| formula | space group | case | theory | remark | result |
|---|---|---|---|---|---|
| reaction Ir(hfac)(CO)2* → Ir(CF3C(O)CC(CF3)O)(CO)2* + H* on Ir(100) | - | hfac: hexafluoroacetylacetonate | r2SCAN+rVV10//rev-vdW-DF2 | this method puts whole depositions too far uphill | energy of reaction with all species adsorbed separately -0.55 eV |
| a-In–Ga–Zn–O with cation ratio In:Ga:Zn = 2:1:3 | - | O atom (neighbours Zn at 2.01 Å (which has 4 O), Zn at 2.04 Å (5 O), In at 2.12 Å (5 O), In at 2.15 Å (5 O); 2.12 Å from the defect) at an O vacancy (charge +2; the missing O was bonded to 1 In, 1 Ga and 2 Zn; nearest metals Zn at 1.8 Å, In at 2.1 Å, Zn at 2.5 Å, Ga at 2.7 Å and Zn at 3.1 Å), convolved with a 1 eV broadening function, energies calibrated on the observed peak of ZnO | r2SCAN with half a core hole | such values missed their lab check; a learned potential made the glass; includes a lasting rearrangement of the glass | E_onset (O K-edge, σ = 0.25 Mb) 531.03 eV; O K-edge XAS centroid (528–548 eV) 538.79 eV; O K-edge XAS peak position (1st of 5 peaks) 534.5 eV; absorption peak position E_peak at the O K edge (peak 2 of 5) 537.7 eV; O K-edge absorption peak energy (3rd of 5 peaks) 539.8 eV; O K-edge NEXAFS peak position (4th of 5) 543.3 eV |
| amorphous indium gallium oxide with an atomic In:Ga ratio of 2:1 | - | In atom (bonded to 5 O at 2.08 to 2.27 Å), quenched sample no. 3, free of defects | r2SCAN | such values missed their lab check, which had only other elements; a learned potential made the glass | C_Q(¹¹⁵In) 337 MHz; EFG asymmetry parameter η 0.11 |
| Br-modified Si(100) (6.8 Br atoms/nm² added to the clean p(2×2) buckled-dimer surface) | - | recoil ejection of SiBr from the surface, individual trajectory after a 16.57 eV surface-normal kick toward the vacuum on SiBr as a whole, linked to the slab by 3 Si–Si bonds, its Si located 2.10 Å below the uppermost atom, 1.18 nm² cell at 0 K | r2SCAN molecular dynamics | - | surface-normal KE of SiBr at 81.56 fs 7.37 eV; surface-normal KE of SiBr at 95.44 fs 6.94 eV; surface-normal KE of SiBr at 107.73 fs 6.73 eV; surface-normal KE of SiBr at 122.6 fs 6.62 eV |
| β-Si3N4 | P63/m | C on Si's site next to C on Si's site, net spin 0 μB at charge -2 and 1 μB at charge -3, in a metastable form at charge -2 | r2SCAN | it has rearranged away from the named sites; one charge is never the lowest (negative U); other motions may carry the capture; the carrier changes its orbital on the way; one vibration describes it poorly; such barriers missed their lab check, and real ones can be far lower | Marcus activation energy for hole capture by the defect in charge state -3 0.09 eV |
| the aqueous equilibrium [In(C10H13N2O8)(H2O)] + H2O ⇌ [In(C10H12N2O8)(H2O)2]⁻ + H⁺ | - | ligand, in any protonation state: ethylenediaminetetraacetate | LC-ωPBE-D3(BJ)/SMD//B3LYP-D4 with no outer waters and a literature proton hydration energy | the same calculation in ωB97M-V/SMD missed its lab check; the method's mean absolute error on like measurements is 4.1 log units | acid dissociation constant (pKa) at 25 °C 4.9 |
| bare Rh(111) | - | ordered monolayer of the phosphonic acid C12H11O3P (R-PO(OH)2 → RPO3H* + ½ H2, R = biphenyl-4-yl), 4.6 molecules per nm², 2 per cell | BEEF-vdW on rev-vdW-DF2 geometries | not checked against measurements | reaction energy per molecule relative to the uncoated surface and gas-phase molecules (negative = favorable) -1.17 eV; work function of the surface without the monolayer 5.36 eV |
| BN | - | nitrogen recoil atom, hexagonal BN structure, atom with 3 B neighbours, 192 atoms at 0 K, lattice from r2SCAN+rVV10, recoil direction [-0.1 -0.52 0.62 1] (77° from a bond), passing 1.2 Å from the B atom 3.0 Å along the path | r2SCAN molecular dynamics | - | largest single-atom E_kin excluding the struck atom, following a recoil of 11.9 eV 1.2 eV; largest single-atom E_kin excluding the struck atom, following a recoil of 14.3 eV 1.4 eV; largest single-atom E_kin excluding the struck atom, following a recoil of 17.2 eV 1.5 eV; largest single-atom E_kin excluding the struck atom, following a recoil of 20.6 eV 1.8 eV; largest single-atom E_kin excluding the struck atom, following a recoil of 22.6 eV 1.7 eV; largest single-atom E_kin excluding the struck atom, following a recoil of 24.8 eV 1.7 eV |
| vacancy-mediated diffusion of substitutional Zn paired with a vacancy on the Ru sublattice along the Σ3 (111)[1-10] symmetric tilt boundary of CsCl-type RuAl | - | - | PBEsol | not checked against measurements | migration barrier along [1-10] 2.73 eV; migration barrier along [11-2] 2.73 eV; lowest-direction migration energy relative to bulk 0.31 eV; migration barrier in the easiest direction minus the bulk's, plus the segregation energy -0.81 eV |
| clean Mo(110) | - | band of the antisymmetric Si-C stretch of CH3 bonded to Mo and Si (one mode per cell) at the reacting site after the step SiMe3(NMe2) → SiMe3* + NMe2*, cell covering 1.1 square nanometres | PBEsol | not checked against measurements; the product may have lower forms | infrared intensity per cell for polarization perpendicular to the surface 0.0 km/mol |
| CoCl2(10-14) with one added CoCl2 unit | - | reaction Co* + 2 Cl* + 2 NH3(g) → CoCl2(NH3)2(g) at the added Co atom (originally bonded to 4 Cl), simulation cell with a 1.49 nm² cross-section parallel to the surface | rev-vdW-DF2//r2SCAN+rVV10 | not checked against measurements; another spin state is close in energy; its electronic state is in doubt | overall reaction energy, normalised to the number of atoms removed -0.77 eV |
| stack of 5 MoS2 monolayers arranged as AbA BcB AbA BaB AbA | - | stacking notation starts at the bottom, capitals mark anions | optB86b-vdW | not checked against measurements; this method probably binds layers somewhat too strongly | interlayer E_bind (per interface) 25.29 meV/Å² |
| α-cristobalite SiO2(101) surface with 4.9 single silanol groups/nm² | - | reaction O-Ti(C5Me5)(OMe)2* + H2O → O-Ti(C5Me5)(OH)(OMe)* + MeOH (co-reactant's ligand exchange; following O-H* + Ti(C5Me5)(OMe)3 → O-Ti(C5Me5)(OMe)2* + MeOH; the grafted Ti is bonded to one O of the surface), calculated in a cell of 1.63 square nanometers | HSE06-D3(BJ)//r2SCAN+rVV10 | - | post-reaction slab LUMO (vs. vacuum, any volatile product removed) -1.93 eV |
| baddeleyite-type HfO2 | - | Cu–N complex (Cu_i–N_O), charge -1, spin 1/2, on the O site with 4 Hf at a mean 2.20 Å, about C1 symmetry, nucleus: Cu with 3 O at 1.97 to 2.24 Å, 1 N at 2.11 Å and 6 Hf at 2.63 to 2.82 Å, part of the defect and with the most spin | DD-PBE0 on HSE06 geometries | not checked against measurements; this charge is never the stable one | nuclear quadrupole coupling constant e²qQ/h of ⁶³Cu -11.7 MHz |
| SiO2 on strained Si0.5Ge0.5(001) lattice-matched in plane to Si | - | O vacancy (charge 0; 0.7 Å into the amorphous SiO2 from the interface; nearest its centre are Si at 1.3 Å, Si at 1.4 Å and O at 2.4 Å) in a stack | PBEsol on HSE06 geometries | atoms' shifts narrowly missed their lab check; one small model of the interface; the alloy is an ordered stand-in | initial-state ΔBE(Si 2p) due to the defect (avg. of 3 atoms, 4.0 Å from defect center) 0.02 eV; defect-induced initial-state ΔEB(Si 2p) for one atom at a distance of 4.1 Å from the defect center 0.03 eV; defect-induced initial-state ΔEB(Si 2p) for one atom at a distance of 4.2 Å from the defect center 0.11 eV |
| zinc-blende AlAs | F-43m | C on As's site next to Te on As's site, charge 0, atom: C with 4 Al at 1.99 to 2.02 Å, part of the defect | HSE06 ΔSCF on r2SCAN geometries | such values missed their lab check; one k-point can split like atoms by about 0.3 eV | C 1s binding energy minus that of carbon substituting for arsenic in charge state -1 0.36 eV |
| Al (fcc) sigma-3 (112)[1-10] symmetric tilt grain boundary containing Ni | - | solute swapped for an Al atom 2.1 Å from the plane of the boundary, one per 0.78 nm² of boundary area | r2SCAN | this method missed its lab check; may depend on the cell's size | segregation energy relative to a substitutional site in bulk Al (negative = favorable segregation) -0.05 eV |
| MoH3Cl + AlH3 → MoH4 + AlH2Cl (gas-phase ligand exchange) | - | - | collision-limit rate theory on ωB97M-V//ωB97X-D3(BJ) | not checked against measurements; no saddle was found, and the real rate may be far lower; the pair may be trapped as a complex | log10 k∞ at 100 °C (upper limit, k∞ in cm³ molecule⁻¹ s⁻¹) -9.4; log10 k∞ at 200 °C (upper limit, k∞ in cm³ molecule⁻¹ s⁻¹) -9.4; log10 k∞ at 300 °C (upper limit, k∞ in cm³ molecule⁻¹ s⁻¹) -9.4; log10 k∞ at 400 °C (upper limit, k∞ in cm³ molecule⁻¹ s⁻¹) -9.4 |
| Aurivillius-phase SrBi2Ta2O9 | Cmc21 | interstitial Co | r2SCAN with HSE06 band edges | a lower state may be missing | zero-phonon transition energy for hole capture by the q = +2 defect 2.02 eV; relaxation energy for hole capture in charge state +2 0.83 eV; ⟨ħω⟩ (h⁺ capture, initial q = +2) 50 meV; lower bound on the HR factor for hole capture at charge +2 16.4; classical hole capture barrier from the configuration coordinate diagram (initial charge +2) 0.43 eV; luminescence band width at 300 K for capture of a hole by the defect with charge +2 0.56 eV |
| reaction AlF* + H* → Al* + HF* on Al-terminated D023-ZrAl3(110) | - | - | harmonic transition-state theory on RPBE//rev-vdW-DF2 | a lower path, on which other bonds change too, may exist | log10 of the forward rate constant in s⁻¹ at 200 °C, per site at unit coverages -8.9; log10 of the forward rate constant in s⁻¹ at 300 °C, per site at unit coverages -5.0; log10 of the forward rate constant in s⁻¹ at 400 °C, per site at unit coverages -2.3; log10(k_rev/s⁻¹) at 300 °C, per site at unit coverages 8.5 |
| AlAs (F-43m) with 6.25% of the As atoms replaced by O (1.4×10²¹ cm⁻³) | - | periodic dopant array, charge state q = 0, cell fixed to the undoped r2SCAN lattice, local symmetry 3m, no SOC | HSE06 on r2SCAN geometries | not checked against measurements | projection of the CBM state onto O 0.6 %; spin splitting at the bottom of the conduction band (E_minority − E_majority) 0.052 eV |
| TiN(001)/m-HfO2(010)/TiN(001) stack with 3.7 excess O nm⁻² and an interstitial O | - | defect in the m-HfO2 layer, 6.9 Å away from the electrode's terminating plane at interface 1, at a density of 9.4 × 10¹³ cm⁻² | LAK | one site in one model; the defect moves or rebonds away from this site | q at EF of the electrode -2 e; electrons donated by the defect to the electrode (Bader) -0.85; Bader partial charge of O -1.34 e |
| clean wz-ZnO(10-10) surface | - | surface Zn atom (bonded to 3 O, and to 2 O of the adsorbate; level with the adsorbate-free surface's top heavy atom) beside reacted acetylacetone (enol) (split into C5H7O2 (on Zn) and H (on O)), coverage = 0.75/nm2 | r2SCAN ΔSCF on r2SCAN+rVV10 geometries | its calibration, in a metal, may not carry over; other products may be lower | Zn 2p3/2 core-level binding energy (CLBE, from the surface's pre-adsorption vacuum level, aligned to one measured peak) 1026.47 eV |
| InGaZnO4 (amorphous, surface OH: 6.9 nm⁻²) | - | band of the bend of OH bonded to Ga and In (the lower in wavenumber of 2 such; one mode per cell) at the reacting site after the step O-H* + O-Si(SiCl3)Cl2* → (O)2Si(SiCl3)Cl* + HCl (earlier: Si2Cl6 binds at O-H and loses Cl as HCl; SiCl3 = trichlorosilyl), cell covering 1.2 square nanometres | PBEsol | not checked against measurements; one small patch, and a learned potential made the glass; another conformer than in r2SCAN+rVV10; a dipole slope is far from the other methods'; the product may have lower forms; less sure, as it couples to atoms that were held | infrared intensity per cell for polarization perpendicular to the surface 13 km/mol |